First-principles data

Within r2SCAN+rVV10, rhombohedral CaSrSe2 (R-3m) is found to have a me* of 0.40 m0.
orthorhombic Sc8Ni2BaO15 (Cmc2_1) was studied in r2SCAN+U, where its me* equals 28.00 m0.
NpTa2N5 (Cmcm) was studied in DFT (r2SCAN), where its me* equals 3.60 m0.
Within DFT (r2SCAN), tetragonal Ga2PoS4 (I4/m) is found to have a me* of 0.44 m0.
Within r2SCAN+U+rVV10, CoTiI6 (C2/m) is found to have a me* of 5.10 m0.
Within DFT (r2SCAN), Fr3(B12H12)I (R-3m) is found to have a me* of 0.40 m0.
rhombohedral UYCl6 (R-3) was studied in r2SCAN+U, where its me* equals 4.10 m0.
Within DFT (r2SCAN), monoclinic CsSb2F7 (C2/c) is found to have a me* of 3.40 m0.